MnCdTe2 (P3m1, trigonal); PBE (remark: not the ground state); magnetization M: 1.25 μ_B/atom
NiBr2 (R-3m, rhombohedral), 2D sheet, 3-layer slab; LDA; magnetization M: 0.67 μ_B/atom
Al4NiPtCo2 (Amm2, orthorhombic); vdW-DF-C09 (remark: doubtful: it relaxed to a cell whose proportions differ from the given one's by over 8%); magnetization M: 0.04 μ_B/atom
Co2MnSi, slab model of the (110) surface, ≈8 Å thick, Co → Fe substitution at the outermost Co sites; PBEsol; magnetization M: 0.97 μ_B/atom
Fe2TiZrH2 (Amm2, orthorhombic), (010) surface plane, slab thickness = 6.0 Å; PBE; magnetization M: 0.25 μ_B/atom
FeIrCe2Si2 (P-4m2, tetragonal); PBEsol; magnetization M: 0.23 μ_B/atom
Ni4WHf, slab model of the (100) surface, ~8 Å thick ({001} of the parent tetragonal lattice), outermost Ni replaced by Fe; LDA; magnetization M: 0.52 μ_B/atom
Co (Fm-3m, cubic); PBE; magnetization M: 1.64 μ_B/atom [observed: saturation moment per atom 1.7 μB (close-packed cubic)]
Pr2O2Se (P-3m1, trigonal), (11-20) surface plane, slab thickness = 3.9 Å; PBEsol; magnetization M: 0.80 μ_B/atom
Cu5Co (P2/m, monoclinic), (001) surface plane, slab thickness = 18.5 Å; RPBE; magnetization M: 0.24 μ_B/atom
Cr2Cl3Br3, sheet; LDA; magnetization M: 0.75 μ_B/atom
1T-VTe2 (P-3m1, trigonal), 2D sheet, 2-layer slab; optB86b-vdW; magnetization M: 0.15 μ_B/atom
Co2B, slab model of the (101) surface, thickness t ≈ 8 Å; WC; magnetization M: 0.67 μ_B/atom
NiPtMnCo2Fe5 (Pm, monoclinic); PBEsol (remark: doubtful); magnetization M: 1.93 μ_B/atom
CrGe2S3 (Immm, orthorhombic); SCAN; magnetization M: 0.67 μ_B/atom
bcc Fe (Im-3m, cubic), (110) surface plane, slab thickness = 9.9 Å; PBEsol; magnetization M: 2.27 μ_B/atom